Calculated properties

Measurements on MoBr3 (hexagonal, P63/mcm) find a density of 4.89 g/cm³ (298 K). According to r2SCAN+rVV10, MoBr3 in Pmmn has a volumetric mass density of 4.91 g cm⁻³ and a cohesive energy of 3.35 eV atom⁻¹.
At the r2SCAN+rVV10 level, monoclinic AgB3O5 in C2, monoclinic shows a volumetric mass density of 4.17 g cm⁻³, a signed distance to the hull of all other phases (positive above) of 122 meV atom⁻¹ and a cohesive energy of 6.13 eV atom⁻¹.
At the r2SCAN+rVV10 level, tetragonal calcium lanthanum silicide (CaLa2Si2) in P4/mbm, tetragonal shows a volumetric mass density of 4.53 g cm⁻³, a cohesive energy of 4.82 eV atom⁻¹ and a DOS at E_F of 0.346 per eV per atom.
At the r2SCAN level, cubic Fe-Co-Al compound FeCo4Al3 in Im-3m, cubic shows a volumetric mass density of 6.85 g cm⁻³, a signed distance to the hull of all other phases (positive above) of 35 meV atom⁻¹, a cohesive energy of 4.72 eV atom⁻¹ and a DOS at E_F of 0.37 per eV per atom.
At the r2SCAN level, tetragonal manganese iron oxide (Mn5FeO8) in I-4m2, tetragonal shows a volumetric mass density of 4.97 g cm⁻³, a signed distance to the hull of all other phases (positive above) of 16 meV atom⁻¹, a cohesive energy of 5.10 eV atom⁻¹ and a DOS at E_F of 0.23 per eV per atom.
According to r2SCAN, monoclinic Tm-Mn-Fe compound TmMn6Fe6 in Cm, monoclinic has a volumetric mass density of 7.69 g cm⁻³, a signed distance to the hull of all other phases (positive above) of 60 meV atom⁻¹ and a DOS at E_F of 0.78 per eV per atom.
According to r2SCAN+U, monoclinic silver manganese fluoride (Ag3MnF6) in C2/m, monoclinic has a volumetric mass density of 5.12 g cm⁻³ and a signed distance to the hull of all other phases (positive above) of 89 meV atom⁻¹.
At the r2SCAN level, orthorhombic silver cadmium oxide (Ag2CdO4) in Pbcm, orthorhombic shows a volumetric mass density of 7.35 g cm⁻³, a signed distance to the hull of all other phases (positive above) of 35 meV atom⁻¹ and a cohesive energy of 3.01 eV atom⁻¹.
At the r2SCAN level, PbSb2O6 in P-31m shows a volumetric mass density of 6.85 g cm⁻³, a signed distance to the hull of all other phases (positive above) of -82 meV atom⁻¹ and a cohesive energy of 4.32 eV atom⁻¹.
At the PBE level, cubic lanthanum germanide (La4Ge3) in I-43d, cubic shows a volumetric mass density of 6.22 g cm⁻³, a signed distance to the hull of all other phases (positive above) of -31 meV atom⁻¹, a cohesive energy of 4.84 eV atom⁻¹ and a DOS at E_F of 0.05 per eV per atom.
According to r2SCAN, orthorhombic calcium iridium silicide (Ca2IrSi2) in Immm, orthorhombic has a volumetric mass density of 5.53 g cm⁻³, a cohesive energy of 4.91 eV atom⁻¹ and a DOS at E_F of 0.456 per eV per atom.
At the r2SCAN level, NaNi3GaO5 in R3m shows a volumetric mass density of 5.97 g cm⁻³, a signed distance to the hull of all other phases (positive above) of 98 meV atom⁻¹, a cohesive energy of 4.63 eV atom⁻¹ and a DOS at E_F of 0.01 per eV per atom.